crystal; symmetry; case; method; remark; result; observed
zinc-blende GaP; -; (001) in-plane biaxial strain of -1.6%; PBE; -; "hole effective mass m_h* harmonically averaged over directions 0.218 m0; strain energy per atom 4.430 meV per atom; average in-plane normal stress (+ tensile, − compressive) -2.208 GPa"; unstrained GaP (cubic, F-43m): hole mass 0.6 m_e
Li2CN2; I4/mmm, tetragonal; -; PBE; -; hole effective mass m_h* harmonically averaged over directions 1.112 m0; -
ordered AlAs0.5Sb0.5; P-4m2, tetragonal; P = 3 GPa; PBEsol; -; hole effective mass m_h* harmonically averaged over directions 0.204 m0; -
zinc-blende GaAs; -; +2.25% [110]/[001] shear strain; mBJ; -; hole effective mass m_h* harmonically averaged over directions 0.183 m0; unstrained GaAs (F-43m): hole mass 0.45 m_e (valence band mass)
zinc-blende AlAs; F-43m, cubic; (111) in-plane biaxial strain of +1%; PBE; -; "hole effective mass m_h* harmonically averaged over directions 0.230 m0; strain energy per atom 2.208 meV per atom; average in-plane normal stress (+ tensile, − compressive) 1.475 GPa"; -
ZnS; F-43m, cubic; using the ZnSe cell parameters; PBEsol; -; hole effective mass m_h* harmonically averaged over directions 0.322 m0; unstrained ZnS (zincblende, F-43m): hole mass 0.59 m_e (300 K)
cubic diamond (C); -; (001) in-plane biaxial strain of -1%; revPBE; -; hole effective mass m_h* harmonically averaged over directions 0.338 m0; C (diamond, Fd-3m): hole mass 1.1 m_e (single crystal, effective mass from Hall data, natural p-type, Hall measurements)
ZnSe; F-43m, cubic; using the ZnS cell parameters; PBE; -; hole effective mass m_h* harmonically averaged over directions 0.255 m0; unstrained ZnSe (phase not stated): hole mass 0.6 m_e (300 K, zincblende and wurtzite not distinguished)
rock-salt CsF; Fm-3m, cubic; -; PBEsol; -; "hole effective mass m_h* harmonically averaged over directions 1.812 m0; isotropic shear modulus μ (Hill approximation) 10.95 GPa; isotropic Young's modulus in the Voigt–Reuss–Hill (VRH) scheme 28.79 GPa; elastic stiffness c11 50.34 GPa; elastic stiffness c12 13.74 GPa"; shear modulus 9.61 GPa (NaCl structure, polycrystal, 298 K, Voigt-Reuss-Hill average of single-crystal constants, from single-crystal elastic constants), Young's modulus 25.41 GPa (NaCl structure, polycrystal, 298 K, Voigt-Reuss-Hill average of single-crystal constants, from single-crystal elastic constants), C11 50.8 GPa (300 K), C12 13.8 GPa (NaCl structure)
ordered In0.5Al0.5N; R-3m, rhombohedral; +3.38% [1-100]/[0001] shear strain; LDA; doubtful; hole effective mass m_h* harmonically averaged over directions 0.660 m0; -
hexagonal La2O2S; -; (0001) in-plane biaxial strain of +0.8%; LDA; -; hole effective mass m_h* harmonically averaged over directions 1.615 m0; -
zinc-blende BeSe; -; -; AM05; -; hole effective mass m_h* harmonically averaged over directions 0.355 m0; -
cubic perovskite CsCdF3; -; -; PBE+D3; doubtful; hole effective mass m_h* harmonically averaged over directions 1.010 m0; -
LaOCl; P4/nmm; -; PBEsol; doubtful; hole effective mass m_h* harmonically averaged over directions 1.000 m0; -
delafossite CuInO2; -; -; LDA; doubtful; hole effective mass m_h* harmonically averaged over directions 3.090 m0; -
rock-salt CaO; -; P = 8 GPa; r²SCAN; -; hole effective mass m_h* harmonically averaged over directions 0.863 m0; -
rock-salt NaF; Fm-3m; -3% uniaxial strain along [110]; r2SCAN+D4; -; "hole effective mass m_h* harmonically averaged over directions 2.333 m0; strain energy per atom 3.181 meV per atom; σ (uniaxial, tension positive) -2.577 GPa"; -
wurtzite AlN; -; (0001) in-plane biaxial strain of +2%; PBEsol; -; "hole effective mass m_h* harmonically averaged over directions 0.632 m0; isotropic shear modulus μ (Hill approximation) 115.7 GPa; isotropic Young's modulus in the Voigt–Reuss–Hill (VRH) scheme 285.5 GPa; elastic stiffness c11 345.4 GPa; elastic stiffness c12 109.6 GPa"; unstrained AlN (P63mc): shear modulus 131 GPa, Young's modulus 340 GPa, C11 410 GPa, C12 140 GPa
ordered Sc0.5In0.5N; R-3m, rhombohedral; +3.6% [0001]/[1-100] shear strain; PBE; doubtful; hole effective mass m_h* harmonically averaged over directions 0.416 m0; -
Zr2As2S; P-3m1; -; PBE; doubtful: the gap is so narrow that the bands may be inverted; hole effective mass m_h* harmonically averaged over directions 0.224 m0; -
ScInAlN3; P3m1, trigonal; -; PBEsol; -; "hole effective mass m_h* harmonically averaged over directions 0.696 m0; isotropic shear modulus μ (Hill approximation) 127.2 GPa; isotropic Young's modulus in the Voigt–Reuss–Hill (VRH) scheme 318.3 GPa; elastic stiffness c11 405.1 GPa; elastic stiffness c12 134.3 GPa"; -
B2NP; Amm2, orthorhombic; -; PBE+D3(BJ); doubtful: the gap is so narrow that the bands may be inverted; hole effective mass m_h* harmonically averaged over directions 0.254 m0; -
rock-salt CaSe; -; (001) in-plane biaxial strain of -1%; TASK; -; hole effective mass m_h* harmonically averaged over directions 0.469 m0; -
In2AlN3; I-4m2, tetragonal; -; optB86b-vdW; -; hole effective mass m_h* harmonically averaged over directions 0.184 m0; -
ordered Cd0.75Hg0.25S; P-4m2, tetragonal; -; PBEsol; -; "hole effective mass m_h* harmonically averaged over directions 0.192 m0; isotropic shear modulus μ (Hill approximation) 17.09 GPa; isotropic Young's modulus in the Voigt–Reuss–Hill (VRH) scheme 46.93 GPa; elastic stiffness c11 90.77 GPa; elastic stiffness c12 38.97 GPa"; -
NaNCO; R3m, rhombohedral; ε_biax = +2% in the (0001) plane, all other strains zero; optB88-vdW; -; hole effective mass m_h* harmonically averaged over directions 2.505 m0; -
zinc-blende CdSe; -; -; TPSS; -; hole effective mass m_h* harmonically averaged over directions 0.183 m0; CdSe (P63mc): hole mass 0.6 m_e
ordered Cs0.25Rb0.75H; Pm-3m, cubic; -; PBE+D4; -; "hole effective mass m_h* harmonically averaged over directions 0.782 m0; isotropic shear modulus μ (Hill approximation) 9.01 GPa; isotropic Young's modulus in the Voigt–Reuss–Hill (VRH) scheme 21.48 GPa; CsH–RbH mixing energy (Fm-3m endmembers as reference) 10.86 meV per atom; Poisson's ratio from the Hill-averaged bulk and shear moduli 0.191; isotropic aggregate V_P 2.847 km s⁻¹"; -
SnSiO4; I41md; -; r²SCAN; -; hole effective mass m_h* harmonically averaged over directions 1.405 m0; -
InBPSb; R3m; +3% biaxial strain in the (0001) plane; PBEsol; -; "hole effective mass m_h* harmonically averaged over directions 0.122 m0; isotropic shear modulus μ (Hill approximation) 42.90 GPa; isotropic Young's modulus in the Voigt–Reuss–Hill (VRH) scheme 104.7 GPa; elastic stiffness c11 116.5 GPa; elastic stiffness c12 27.93 GPa"; -
zinc-blende ZnO; -; P = 9 GPa; PBE; -; hole effective mass m_h* harmonically averaged over directions 0.412 m0; ZnO (P63mc) at ambient pressure: hole mass 0.59 m_e (overall value)
Na4Mg3ZnAs4; I-42m; -; PBEsol; doubtful; hole effective mass m_h* harmonically averaged over directions 0.216 m0; -